DFT-r2SCAN run on Ni12In3Sn in P4/mmm, no. 123 finished: density = 9.597 g/cm³, mean distance to the nearest neighbour = 2.610 Å, lattice constant a = 3.696 Å, lattice constant c = 14.79 Å, mean distance from the Ni site to its 12 nearest neighbours = 2.614 Å
DFT-HSE06 run on BaSrCaPbSe4 in P1, no. 1 finished: density = 5.319 g/cm³, mean distance to the nearest neighbour = 3.079 Å, lattice constant a = 8.852 Å, lattice constant b = 8.868 Å, lattice constant c = 11.70 Å
DFT-HSE06 run on Na2PbSiSe4 in I-42m finished: density = 3.988 g/cm³, mean distance to the nearest neighbour = 2.512 Å, lattice constant a = 6.274 Å, lattice constant c = 12.63 Å, mean distance from the Pb site to its 4 nearest neighbours = 2.993 Å
DFT-PBEsol run on PdCoAu6 in I4/mmm, no. 139 finished: density = 17.53 g/cm³, mean distance to the nearest neighbour = 2.764 Å, lattice constant a = 3.992 Å, lattice constant c = 16.01 Å, mean distance from the Co site to its 12 nearest neighbours = 2.770 Å
DFT-HSE06 run on Ti4Co3IrP4 in P-43m, no. 215 finished: density = 6.901 g/cm³, mean distance to the nearest neighbour = 2.353 Å, lattice constant a = 5.481 Å, mean distance from the P site to its 10 nearest neighbours = 2.594 Å
DFT-r2SCAN run on RuInS4 in P21/c finished: density = 5.120 g/cm³, mean distance to the nearest neighbour = 2.329 Å, lattice constant a = 5.959 Å, lattice constant b = 6.126 Å, lattice constant c = 6.302 Å, β of the conventional cell = 104.0 °
DFT-r2SCAN run on In4P2BiSb in Pm, no. 6, Pm order with 83% unlike pairs finished: density = 5.710 g/cm³, mean distance to the nearest neighbour = 2.671 Å, lattice constant a = 7.715 Å, lattice constant b = 8.871 Å, lattice constant c = 10.86 Å, β of the conventional cell = 90.57 °
DFT-r2SCAN run on LaSc3S6 in Imm2 finished: density = 3.449 g/cm³, mean distance to the nearest neighbour = 2.559 Å, lattice constant a = 6.993 Å, lattice constant b = 9.701 Å, lattice constant c = 6.615 Å, mean distance from the S site to its 3 nearest neighbours = 2.576 Å
DFT-r2SCAN run on Zr3AlC in Pm-3m, no. 221, -1% biaxial strain in the (001) plane finished: density = 5.713 g/cm³, mean distance to the nearest neighbour = 2.429 Å, shortest distance from Zr to its first shell of neighbours = 2.237 Å, longest distance from Zr to its first shell of neighbours = 2.270 Å, strain normal to the (001) plane = 0.492 %
DFT-HSE06 run on GaAl3P2As2 in C2 finished: density = 3.481 g/cm³, mean distance to the nearest neighbour = 2.398 Å, lattice constant a = 11.14 Å, lattice constant b = 11.14 Å, lattice constant c = 7.879 Å, β of the conventional cell = 135.0 °
HSE06+D3 run on I3F in Cmc2_1, no. 36 finished: density = 4.250 g/cm³, mean distance to the nearest neighbour = 2.395 Å, lattice constant a = 8.074 Å, lattice constant b = 9.413 Å, lattice constant c = 8.219 Å, mean distance from the I site to its first shell of neighbours = 2.527 Å
DFT-r2SCAN run on HfNb3Si2Ge2 in Pm finished: density = 8.335 g/cm³, mean distance to the nearest neighbour = 2.548 Å, lattice constant a = 5.108 Å, lattice constant b = 3.749 Å, lattice constant c = 6.852 Å, β of the conventional cell = 90.51 °
DFT-r2SCAN run on Co7In in Fm-3m finished: density = 9.056 g/cm³, mean distance to the nearest neighbour = 2.576 Å, lattice constant a = 7.286 Å, mean distance from the Co site to its 12 nearest neighbours = 2.576 Å
DFT-r2SCAN run on FePt3Cd2 in P4/mmm, no. 123 finished: density = 14.92 g/cm³, mean distance to the nearest neighbour = 2.739 Å, lattice constant a = 2.927 Å, lattice constant c = 11.25 Å, mean distance from the Cd site to its 14 nearest neighbours = 3.026 Å
DFT-r2SCAN run on Ni2SnBi in P3m1 finished: density = 10.22 g/cm³, mean distance to the nearest neighbour = 2.592 Å, lattice constant a = 4.022 Å, lattice constant c = 20.64 Å, mean distance from the Ni site to its 8 nearest neighbours = 2.638 Å
DFT-r2SCAN run on Hf3Ti3CN2 in P31m, no. 157 finished: density = 9.301 g/cm³, mean distance to the nearest neighbour = 2.162 Å, lattice constant a = 5.440 Å, lattice constant c = 5.010 Å, mean distance from the Hf site to its 3 nearest neighbours = 2.240 Å